We ran DFT-r2SCAN on the (Sc_Al–Zr_Al) defect complex in Al1 N1 (most favourable atomic arrangement for each defect charge) (remark: not checked against measurements) and found that its relaxation volume (charge -1, Fermi level at the valence band top) is 17.6 Å³, its relaxation volume (charge -1, Fermi level at the conduction band bottom) is 10.9 Å³, its slope of the formation energy with tensile biaxial strain in the (001) plane (charge -1, Fermi level at the valence band top) is -612 meV/%, its slope of the formation energy with tensile strain under uniaxial stress along [100] (charge -1, Fermi level at the valence band top, minimum over orientations) is -222 meV/% and its slope of the formation energy with tensile strain under uniaxial stress along [100] (charge -1, Fermi level at the valence band top, maximum over orientations) is -217 meV/%.

We ran DFT-HSE06 on the (Ti_Ga–Zn_Ga) defect complex in β-Ga₂O₃ (most favourable atomic arrangement for each defect charge) (remark: not checked against measurements) and found that its relaxation volume (charge +1, Fermi level at the valence band top) is 5.2 Å³ and its relaxation volume (charge +1, Fermi level at the conduction band bottom) is 12.6 Å³.

When interstitial Mg in alpha-quartz GeO2 (space group P3121) (in the lowest form on its migration path) is calculated with DFT-PBEsol (remark: a rival form or path lies close; not checked against measurements), the relaxation volume (charge +2, Fermi level at the valence band top) is 5.5 Å³ and the relaxation volume (charge +2, Fermi level at the conduction band bottom) is 15.5 Å³.

When the (Mg_Al–N_O) defect complex in rhombohedral LaAlO₃ (space group R-3c) (most favourable atomic arrangement for each defect charge) is calculated with DFT-HSE06 (remark: rough, as the host's stress is far from linear; not checked against measurements), the relaxation volume (charge +4, Fermi level at the valence band top) is 22.1 Å³, the relaxation volume (charge +4, Fermi level at the conduction band bottom) is 16.3 Å³, the slope of the formation energy with tensile biaxial strain in the (001) plane (charge +4, Fermi level at the valence band top) is -304 meV/%, the slope of the formation energy with tensile strain under uniaxial stress along [100] (charge +4, Fermi level at the valence band top, minimum over orientations) is -182 meV/% and the slope of the formation energy with tensile strain under uniaxial stress along [100] (charge +4, Fermi level at the valence band top, maximum over orientations) is 129 meV/%.

When Mg_B in cubic BN (most favourable atomic arrangement for each defect charge) is calculated with DD-r2SCAN (remark: not checked against measurements), the relaxation volume (charge +1, Fermi level at the valence band top) is 9.9 Å³, the relaxation volume (charge +1, Fermi level at the conduction band bottom) is 10.5 Å³, the slope of the formation energy with tensile biaxial strain in the (001) plane (charge +1, Fermi level at the valence band top, minimum over orientations) is -430 meV/%, the slope of the formation energy with tensile biaxial strain in the (001) plane (charge +1, Fermi level at the valence band top, maximum over orientations) is -385 meV/%, the slope of the formation energy with tensile strain under uniaxial stress along [110] (charge +1, Fermi level at the valence band top, minimum over orientations) is -237 meV/% and the slope of the formation energy with tensile strain under uniaxial stress along [110] (charge +1, Fermi level at the valence band top, maximum over orientations) is -195 meV/%.

When the (O_F–Fᵢ) defect complex in α-CaF₂ (most favourable atomic arrangement for each defect charge) is calculated with DD-r2SCAN (remark: not checked against measurements), the relaxation volume (charge -1, Fermi level at the valence band top) is 10.0 Å³ and the relaxation volume (charge -1, Fermi level at the conduction band bottom) is -1.3 Å³.

We ran HSEsol on the (Ca_Ga–Ge_Ga) defect complex in Ga1 N1 (most favourable atomic arrangement for each defect charge) (remark: not checked against measurements) and found that its relaxation volume (charge 0) is 9.4 Å³, its slope of the formation energy with tensile biaxial strain in the (001) plane (charge 0) is -207 meV/% and its slope of the formation energy with tensile strain under uniaxial stress along [100] (charge 0) is -69 meV/%.

When Ba on Hf's site next to Nb on Hf's site in monoclinic HfO2 (space group P21/c) (in its lowest form at each charge) is calculated with DFT-r2SCAN (remark: the pair may not be bound; not checked against measurements), the relaxation volume (charge -3, Fermi level at the valence band top) is 22.5 Å³ and the relaxation volume (charge -3, Fermi level at the conduction band bottom) is 19.9 Å³.

We ran DFT-HSE06 on the (C_O–Ge_Al) defect complex in α-Al₂O₃ (most favourable atomic arrangement for each defect charge) (remark: not checked against measurements) and found that its relaxation volume (charge -1, Fermi level at the valence band top) is 9.1 Å³, its relaxation volume (charge -1, Fermi level at the conduction band bottom) is 0.8 Å³, its slope of the formation energy with tensile biaxial strain in the (001) plane (charge -1, Fermi level at the valence band top) is -335 meV/%, its slope of the formation energy with tensile strain under uniaxial stress along [100] (charge -1, Fermi level at the valence band top, minimum over orientations) is -139 meV/% and its slope of the formation energy with tensile strain under uniaxial stress along [100] (charge -1, Fermi level at the valence band top, maximum over orientations) is -101 meV/%.

We ran DFT-HSE06 on B on C's site next to S on C's site in C (space group Fd-3m) (in its lowest form at each charge) and found that its relaxation volume (charge 0) is 9.3 Å³, its slope of the formation energy with tensile biaxial strain in the (001) plane (charge 0, minimum over orientations) is -612 meV/%, its slope of the formation energy with tensile biaxial strain in the (001) plane (charge 0, maximum over orientations) is -418 meV/%, its slope of the formation energy with tensile strain under uniaxial stress along [110] (charge 0, minimum over orientations) is -392 meV/% and its slope of the formation energy with tensile strain under uniaxial stress along [110] (charge 0, maximum over orientations) is -196 meV/%.

We ran DFT-PBEsol on the (S_P–V_P) defect complex in In1 P1 (in the lowest-lying minimum on its diffusion path) (remark: the pair may not be bound; the same calculation in r2SCAN missed its lab check) and found that its relaxation volume (charge +2, Fermi level at the valence band top) is -5.3 Å³ and its relaxation volume (charge +2, Fermi level at the conduction band bottom) is 20.4 Å³.

When the (B_Si–N_C) defect complex in 4H-SiC (most favourable atomic arrangement for each defect charge) is calculated with DFT-HSE06 (remark: not checked against measurements), the relaxation volume (charge 0) is -7.1 Å³, the slope of the formation energy with tensile biaxial strain in the (001) plane (charge 0) is 299 meV/% and the slope of the formation energy with tensile strain under uniaxial stress along [100] (charge 0) is 118 meV/%.

When the (C_O–Mg_Si) defect complex in alpha-quartz SiO₂ (most favourable atomic arrangement for each defect charge) is calculated with DFT-r2SCAN (remark: depends on the cell's size; not checked against measurements), the relaxation volume (charge -1, Fermi level at the valence band top) is 6.4 Å³ and the relaxation volume (charge -1, Fermi level at the conduction band bottom) is -8.5 Å³.

We ran DFT-HSE06 on Au_Ga in CuAu-I ordered In₀.₅Ga₀.₅As (ordered alloy, ground-state structure in each charge state) (remark: not checked against measurements) and found that its relaxation volume (charge -1, Fermi level at the valence band top) is 3.7 Å³, its relaxation volume (charge -1, Fermi level at the conduction band bottom) is -12.9 Å³, its slope of the formation energy with tensile biaxial strain in the (001) plane (charge -1, Fermi level at the valence band top) is -52 meV/% and its slope of the formation energy with tensile strain under uniaxial stress along [100] of the tetragonal cell (charge -1, Fermi level at the valence band top) is -25 meV/%.

When Sbᵢ in monoclinic ZrO₂ (in the lowest-lying minimum on its diffusion path) is calculated with DFT-HSE06 (remark: a rival form or path lies close; not checked against measurements), the relaxation volume (charge -1, Fermi level at the valence band top) is 20.5 Å³ and the relaxation volume (charge -1, Fermi level at the conduction band bottom) is 21.1 Å³.

When the (Ga_Mg–Ti_Mg) defect complex in Mg1 O1 (most favourable atomic arrangement for each defect charge) is calculated with DFT-r2SCAN (remark: the pair may not be bound; not checked against measurements), the relaxation volume (charge +2, Fermi level at the valence band top) is 3.4 Å³ and the relaxation volume (charge +2, Fermi level at the conduction band bottom) is 23.0 Å³.

When the (Ga_Sb–Hᵢ) defect complex in Ga1 Sb1 (most favourable atomic arrangement for each defect charge) is calculated with DD-r2SCAN (remark: not checked against measurements), the relaxation volume (charge -1, Fermi level at the valence band top) is 1.5 Å³, the relaxation volume (charge -1, Fermi level at the conduction band bottom) is -21.7 Å³, the slope of the formation energy with tensile biaxial strain in the (001) plane (charge -1, Fermi level at the valence band top) is -6 meV/%, the slope of the formation energy with tensile strain under uniaxial stress along [110] (charge -1, Fermi level at the valence band top, minimum over orientations) is -9 meV/% and the slope of the formation energy with tensile strain under uniaxial stress along [110] (charge -1, Fermi level at the valence band top, maximum over orientations) is 3 meV/%.

When Clᵢ in Rh1 Si1 (space group Pnma) (lowest-energy site, Cl kicks out Si and occupies its site, Cl coordinated by 4 Rh and 3 Si, host Si displaced off-lattice) is calculated with DFT-r2SCAN (remark: rough, from a coarse k-mesh), the relaxation volume is 20.9 Å³.

When interstitial Br in NiSi (space group Pnma) (most stable site, Br takes a site of Si and pushes that atom out, Br next to 6 Ni and 3 Si, one Si atom moved from its own site to a site of Ni, host Ni displaced off the lattice sites) is calculated with DFT-r2SCAN (remark: rough, from a coarse k-mesh), the relaxation volume is 27.7 Å³.

When Sn on B's site in cubic BAs (space group F-43m) (in its lowest form at each charge) is calculated with DFT-r2SCAN (remark: not checked against measurements), the relaxation volume (charge 0) is 24.2 Å³, the slope of the formation energy with tensile biaxial strain in the (001) plane (charge 0) is -326 meV/% and the slope of the formation energy with tensile strain under uniaxial stress along [110] (charge 0) is -161 meV/%.

When the (B_Si–V_O) defect complex in sinoite (Si₂N₂O) (most favourable atomic arrangement for each defect charge) is calculated with DFT-r2SCAN (remark: not checked against measurements), the relaxation volume (charge -1, Fermi level at the valence band top) is -2.6 Å³, the relaxation volume (charge -1, Fermi level at the conduction band bottom) is -13.3 Å³, the slope of the formation energy with tensile biaxial strain in the (001) plane (charge -1, Fermi level at the valence band top) is -9 meV/% and the slope of the formation energy with tensile strain under uniaxial stress along [100] (charge -1, Fermi level at the valence band top) is -45 meV/%.

When Mg on Ga's site next to a vacancy of P in zinc-blende GaP (space group F-43m) (in its lowest form at each charge) is calculated with DFT-HSE06 (remark: not checked against measurements), the relaxation volume (charge 0) is -6.4 Å³, the slope of the formation energy with tensile biaxial strain in the (001) plane (charge 0, minimum over orientations) is 33 meV/%, the slope of the formation energy with tensile biaxial strain in the (001) plane (charge 0, maximum over orientations) is 55 meV/%, the slope of the formation energy with tensile strain under uniaxial stress along [110] (charge 0, minimum over orientations) is 1 meV/% and the slope of the formation energy with tensile strain under uniaxial stress along [110] (charge 0, maximum over orientations) is 43 meV/%.

We ran DD-r2SCAN on Hf on Y's site next to interstitial H in cubic Y2O3 (space group Ia-3) (in its lowest form at each charge) (remark: the pair may not be bound; not checked against measurements) and found that its relaxation volume (charge +2, Fermi level at the valence band top) is -3.5 Å³, its relaxation volume (charge +2, Fermi level at the conduction band bottom) is 5.8 Å³, its slope of the formation energy with tensile biaxial strain in the (001) plane (charge +2, Fermi level at the valence band top, minimum over orientations) is 25 meV/%, its slope of the formation energy with tensile biaxial strain in the (001) plane (charge +2, Fermi level at the valence band top, maximum over orientations) is 48 meV/%, its slope of the formation energy with tensile strain under uniaxial stress along [110] (charge +2, Fermi level at the valence band top, minimum over orientations) is -8 meV/% and its slope of the formation energy with tensile strain under uniaxial stress along [110] (charge +2, Fermi level at the valence band top, maximum over orientations) is 36 meV/%.

We ran DFT-r2SCAN on Al on Si's site next to C on Si's site in beta-Si3N4 (space group P63/m) (in its lowest form at each charge) (remark: the pair may not be bound; not checked against measurements) and found that its relaxation volume (charge -2, Fermi level at the valence band top) is 1.5 Å³ and its relaxation volume (charge -2, Fermi level at the conduction band bottom) is -3.1 Å³.

We ran DFT-HSE06 on Au on Si's site next to Te on Si's site in diamond cubic Si (space group Fd-3m) (in its lowest form at each charge) (remark: the spin is unsure) and found that its relaxation volume (charge +1, Fermi level at the valence band top) is 15.8 Å³, its relaxation volume (charge +1, Fermi level at the conduction band bottom) is 13.0 Å³, its slope of the formation energy with tensile biaxial strain in the (001) plane (charge +1, Fermi level at the valence band top, minimum over orientations) is -213 meV/%, its slope of the formation energy with tensile biaxial strain in the (001) plane (charge +1, Fermi level at the valence band top, maximum over orientations) is -76 meV/%, its slope of the formation energy with tensile strain under uniaxial stress along [110] (charge +1, Fermi level at the valence band top, minimum over orientations) is -135 meV/% and its slope of the formation energy with tensile strain under uniaxial stress along [110] (charge +1, Fermi level at the valence band top, maximum over orientations) is 17 meV/%.

We ran DFT-HSE06 on Ru on Ga's site in zinc-blende GaAs (space group F-43m) (in its lowest form at each charge) and found that its relaxation volume (charge +1, Fermi level at the valence band top) is -3.2 Å³, its relaxation volume (charge +1, Fermi level at the conduction band bottom) is 15.6 Å³, its slope of the formation energy with tensile biaxial strain in the (001) plane (charge +1, Fermi level at the valence band top) is 16 meV/% and its slope of the formation energy with tensile strain under uniaxial stress along [110] (charge +1, Fermi level at the valence band top) is 8 meV/%.

We ran DD-r2SCAN on the (Al_Hf–W_Hf) defect complex in ordered Hf₀.₅Zr₀.₅O₂ (space group Pc) (ordered alloy, ground-state structure in each charge state) (remark: not checked against measurements) and found that its relaxation volume (charge +1, Fermi level at the valence band top) is -8.0 Å³, its relaxation volume (charge +1, Fermi level at the conduction band bottom) is -5.9 Å³, its slope of the formation energy with tensile biaxial strain in the (001) plane (charge +1, Fermi level at the valence band top) is 111 meV/% and its slope of the formation energy with tensile strain under uniaxial stress along [100] (charge +1, Fermi level at the valence band top) is -40 meV/%.

We ran DFT-HSE06 on As on Ge's site next to As on Ge's site in diamond-cubic Ge (space group Fd-3m) (in its lowest form at each charge) and found that its relaxation volume (charge 0) is 5.3 Å³, its slope of the formation energy with tensile biaxial strain in the (001) plane (charge 0) is -31 meV/%, its slope of the formation energy with tensile strain under uniaxial stress along [110] (charge 0, minimum over orientations) is -39 meV/% and its slope of the formation energy with tensile strain under uniaxial stress along [110] (charge 0, maximum over orientations) is 9 meV/%.

When Y on Ta's site in Ta (space group Im-3m) is calculated with RPBE (remark: the same calculation in PBEsol missed its lab check), the relaxation volume is 8.9 Å³, the slope of the formation energy with tensile biaxial strain in the (110) plane is -103 meV/% and the slope of the formation energy with tensile strain under uniaxial stress along [100] is -25 meV/%.

When the (Al_Sn–Sb_Sn) defect complex in rutile SnO₂ (most favourable atomic arrangement for each defect charge) is calculated with DD-r2SCAN (remark: not checked against measurements), the relaxation volume (charge 0) is -10.3 Å³, the slope of the formation energy with tensile biaxial strain in the (001) plane (charge 0) is 134 meV/% and the slope of the formation energy with tensile strain under uniaxial stress along [100] (charge 0) is 27 meV/%.

We ran DFT-r2SCAN on the (In_Zn–V_O) defect complex in O1 Zn1 (most favourable atomic arrangement for each defect charge) (remark: not checked against measurements) and found that its relaxation volume (charge +1, Fermi level at the valence band top) is 2.8 Å³, its relaxation volume (charge +1, Fermi level at the conduction band bottom) is 4.4 Å³, its slope of the formation energy with tensile biaxial strain in the (001) plane (charge +1, Fermi level at the valence band top) is -32 meV/%, its slope of the formation energy with tensile strain under uniaxial stress along [100] (charge +1, Fermi level at the valence band top, minimum over orientations) is -12 meV/% and its slope of the formation energy with tensile strain under uniaxial stress along [100] (charge +1, Fermi level at the valence band top, maximum over orientations) is -6 meV/%.

When interstitial C next to a vacancy of Rh in Rh (space group Fm-3m) is calculated with DFT-r2SCAN, the relaxation volume (216-site supercell) is 2.3 Å³, the distance from the defect atom to the nearest Rh atom is 1.96 Å, the distance from the C defect atom to the center of the vacant site is 1.86 Å and the Bader charge of the C defect atom is -0.52 e.